DFT results

* adsorbate-free Ru (0001) facet, surface Ru atom (bonded to 9 Ru, and to 2 C of the adsorbate; level with the adsorbate-free surface's top heavy atom; one of 2 alike) beside intact adsorbed Ru(EtCp)2, at a coverage of 0.99/nm²: r2SCAN+rVV10 (remark: at best metastable, as a reacted form is lower) minimum Ru–Ru bond length 2.57 angstrom, upper end of the Ru–Ru bond-length range 2.74 angstrom, d_min(Ru_surf–C_ads) 2.36 angstrom, longest Ru–C bond length to the adsorbate 2.53 angstrom